Ti2CaO4 [Cmcm], Lu_Ca defect, 1 of 6 replaced by DFT-r2SCAN => lattice constant a 3.082 Å, lattice constant b 9.676 Å, lattice constant c 10.03 Å, mean distance from the doped site to its 6 nearest neighbours 2.273 Å, change in volume per atom -0.022 %